Simulation summary

According to DFT-r2SCAN, the Vac_{H}⁰ defect in fluorite-type vanadium dihydride (vanadium-rich, 24 atoms/cell) has a formation energy of 0.05 eV.
According to r²SCAN+SOC, Al substituting for Si (next to 1 Ir, 4 Ni and 4 Pd) in IrPdNi2Si2 [P4mm] (1 in 8) (remark: doubtful: it includes the strain energy of another functional's geometry) has a substitution energy of 0.41 eV.
According to DFT-r2SCAN, the Ag_{In} defect in tetragonal Zr₃ZnIn₂ [P4/mmm] (sublattice concentration 1/18) has a substitution energy of 0.78 eV.
According to DFT-PBEsol, Ti5In2Sn [I4/mmm] has a volume of 17.9 Å³/atom.
At the DFT-PBEsol level, Sb substituting for Cu (site 1 of 2) in Ba2Cu3O4Br2 [Fmmm] (1 in 9) shows a lattice constant a of 7.811 Å, a lattice constant b of 7.817 Å, a lattice constant c of 14.56 Å, a mean distance from the doped site to its 4 nearest neighbours of 2.088 Å and a change in volume per atom of 0.332 %.
At the DFT-HSE06 level, the Pd_{Al}⁰ defect in tetragonal Mg₅PdAl [P4/mmm] (56-atom supercell, referenced to the pure elements) (remark: doubtful: it includes the strain energy of another functional's geometry) shows a formation energy of -1.57 eV.
According to DFT-r2SCAN, the orthorhombic Mg₂Pd₅Al(100) surface [Pbam] (13.5 Å thick film) has a work function of 4.08 eV.
According to optB86b-vdW, the V_{Hf}⁰ defect (11-fold site) in trigonal Hf₆BGe₂ [P31m] (27-atom supercell, referenced to the pure elements) (remark: doubtful: it includes the strain energy of another functional's geometry) has a formation energy of 3.60 eV.
According to DFT-r2SCAN, the (110) surface of Sc5Rh4Sn [P4/mmm] (4.4 Å film) has a mean distance to the nearest neighbour of 2.664 Å, a distance between the film's outermost nuclei of 2.361 Å and a shortest distance between two atoms of 2.580 Å.
According to DFT-HSE06, the (11-20) surface of LaYZn2In2 [P-3m1] (4.6 Å film) has a computed band gap of 0.00 eV.
According to r²SCAN+D3(BJ), monoclinic Hf₂SnS₄Se₂ [Cm] has a lattice constant a of 13.76 Å, a lattice constant b of 3.672 Å and a lattice constant c of 8.793 Å.
At the DFT-r2SCAN level, the (001) surface of Pd3PtGe2 [C2/c] (7.6 Å film) shows a density of states within about 0.2 eV of the Fermi level of 0.365 states/eV per atom.